First-principles data

Ni2P (Fm-3m, #225) by RPA@r2SCAN => formation energy -0.39 eV per atom; vs measured: Ni2P (P-62m): formation enthalpy -44 kcal/mol (298 K)
Si3C (P-4m2, #115), +0.8% biaxial strain in the (001) plane by r²SCAN => density of states within about 0.2 eV of the Fermi level 0.073 states/eV per atom, energy relative to the unstrained cell 1.449 meV/atom, mean in-plane stress, positive in tension 1.979 GPa
SnCd2K2Te4 (C2/m, #12) by LDA (remark: doubtful) => hole mass (harmonic mean over directions) 0.494 m_e
IrRuMnNb (F-43m, #216) by HSE12s => density of states within about 0.2 eV of the Fermi level 0.109 states/eV per atom, spin polarisation near the Fermi level -3.87 %, largest spin moment on one atom 4.414 μB